formula & space group & case & method & remark & result \\
\hline
palladium niobium oxide (Pd$_3$Nb$_2$O$_8$) & P$\bar{1}$ & in the unit cell of Cu$_3$Nb$_2$O$_8$ & r2SCAN & - & mean nearest-neighbour (NN) spacing 1.910 Å; ⟨d⟩ from the Pd site to its 4 NNs 1.990 Å \\
MgAgAl$_4$ intermetallic & C2/m & (001)-plane biaxial strain: +2.4%, cell clamped out of plane & r2SCAN & - & mean nearest-neighbour (NN) spacing 2.879 Å; smallest first-neighbour distance of aluminum 2.867 Å; largest Al–ligand distance in the first coordination shell 3.139 Å \\
anatase (titanium dioxide) & - & +1.5% strain along [100], no Poisson relaxation & r2SCAN & - & mean nearest-neighbour (NN) spacing 1.943 Å; smallest first-neighbour distance of titanium 1.936 Å; largest Ti–ligand distance in the first coordination shell 2.003 Å \\
Ca4PbTe5 & I4/mmm & +3.6% shear strain between [100] and [001] & HSE06 & - & mean nearest-neighbour (NN) spacing 3.192 Å; smallest first-neighbour distance of calcium 3.181 Å; largest Ca–ligand distance in the first coordination shell 3.225 Å \\
AgLaOSe & P4/nmm & +2% strain along [001], no Poisson relaxation & r2SCAN & - & mean nearest-neighbour (NN) spacing 2.594 Å; smallest first-neighbour distance of oxygen 2.396 Å; largest O–ligand distance in the first coordination shell 2.396 Å \\
RhNi$_3$ intermetallic & I4/mmm & in the unit cell of CoNi$_3$ & r2SCAN & - & mean nearest-neighbour (NN) spacing 2.451 Å; ⟨d⟩ from the Rh site to its 12 NNs 2.462 Å \\
TeSe$_2$ & R$\bar{3}$m & +1.5% strain along [1$\bar{1}$00], no Poisson relaxation & HSE06+D3 & - & mean nearest-neighbour (NN) spacing 2.794 Å; smallest first-neighbour distance of tellurium 2.794 Å; largest Te–ligand distance in the first coordination shell 2.800 Å \\
hafnium tantalum nitride (Hf$_3$TaN$_4$) & Pmm2 & +2.25% strain along [100], no Poisson relaxation & r2SCAN & - & mean nearest-neighbour (NN) spacing 2.237 Å; smallest first-neighbour distance of hafnium 2.243 Å; largest Hf–ligand distance in the first coordination shell 2.300 Å \\
Pb$_5$Ge$_2$Si$_3$ & R3m & in the unit cell of Sn$_5$Ge$_2$Si$_3$ & r2SCAN & - & mean nearest-neighbour (NN) spacing 2.564 Å; ⟨d⟩ from the Pb site to its 4 NNs 2.749 Å \\
Sr2PbO4-type cadmium stannate & - & +2.25% strain along [001], no Poisson relaxation & r2SCAN & - & mean nearest-neighbour (NN) spacing 2.137 Å; smallest first-neighbour distance of oxygen 2.051 Å; largest O–ligand distance in the first coordination shell 2.462 Å \\
Ga$_3$BN$_2$P$_2$ & P$\bar{4}$m2 & in the unit cell of Al$_3$BN$_2$P$_2$ & r2SCAN & - & mean nearest-neighbour (NN) spacing 1.965 Å; average distance from the Ga site to the atoms in its nearest-neighbour shell 1.960 Å \\
AuInAg$_2$ intermetallic & P4mm & in the unit cell of AuInSn$_2$ & r2SCAN & - & mean nearest-neighbour (NN) spacing 2.929 Å; average distance from the Ag site to the atoms in its nearest-neighbour shell 3.230 Å \\
potassium lithium oxide (KLiO) & F$\bar{4}$3m & in the unit cell of LiAgO & r2SCAN & - & mean nearest-neighbour (NN) spacing 2.314 Å; ⟨d⟩ from the K site to its 4 NNs 2.314 Å \\
Y2Ga2Al3As7 & R3m & on the lattice of In2Ga2Al3As7 & r2SCAN & - & mean nearest-neighbour (NN) spacing 2.447 Å; ⟨d⟩ from the Y site to its 4 NNs 2.687 Å \\
cubic perovskite CsYbCl3 & Pm-3m & +1.6% uniaxial strain along [110] & PBEsol & doubtful & mean nearest-neighbour (NN) spacing 2.862 Å; smallest first-neighbour distance of cesium 3.710 Å; largest Cs–ligand distance in the first coordination shell 3.802 Å \\
zirconium tantalum carbide (ZrTa$_2$C) & Cmmm & (001)-plane biaxial strain: +2%, cell clamped out of plane & r2SCAN & - & mean nearest-neighbour (NN) spacing 2.229 Å; smallest first-neighbour distance of carbon 2.151 Å; largest C–ligand distance in the first coordination shell 2.466 Å \\